r2SCAN meta-GGA gives Ta$_{14}$TlGa$_{3}$SnC$_{10}$ (space group P3m1, trigonal) a theoretical E$_{gap}$ of 0.00 eV.

r2SCAN meta-GGA predicts that La$_{6}$Ac$_{2}$O$_{10}$NF (space group Pm, monoclinic) has a bulk elastic modulus of 103 GPa.

r2SCAN meta-GGA gives AcSnGe (space group I4$_{1}$md, tetragonal) a shear modulus G of 20 GPa and a Young's modulus of 53 GPa.

HSE06 hybrid DFT gives strontium sulfate (space group P2$_{1}$2$_{1}$2$_{1}$, orthorhombic) a theoretical E$_{gap}$ of 7.39 eV.

r2SCAN meta-GGA predicts that Hf$_{2}$Ru$_{5}$Ga$_{2}$ (110) (space group Cmcm, orthorhombic) has an E$_{surf}$ of 2.35 J m⁻².

r²SCAN+rVV10 predicts that corundum-type vanadium trioxide (0001) has an E$_{surf}$ of 1.83 J m⁻².

HSE06 with spin-orbit coupling predicts that Sr3Bi2Se6 (space group R-3m) has a minimum direct gap minus fundamental gap from HSE06 with spin-orbit coupling of 0.00 eV and a decrease in the HSE06 bandgap on including SOC of 0.64 eV.

HSE06 hybrid DFT gives calcium metavanadate (space group C2/m, monoclinic) a theoretical E$_{gap}$ of 4.51 eV.

r²SCAN+rVV10 predicts that AgZnGaTe$_{3}$ (space group Cm, monoclinic) has a formation energy per atom of -0.36 eV/atom.

r²SCAN+rVV10 predicts that ordered BeTe$_{0.5}$Se$_{0.5}$ (space group I$\bar{4}$2d, tetragonal) has a formation energy per atom of -0.68 eV/atom.

r2SCAN meta-GGA predicts that LiAgAu$_{2}$Ti$_{2}$O$_{6}$ (space group C2, monoclinic) has a volume per atom of 12.2 Å³ per atom.

r²SCAN+U gives Fe$_{2}$W$_{3}$O$_{12}$ (space group R$\bar{3}$, rhombohedral) a volume per atom of 17.4 Å³ per atom.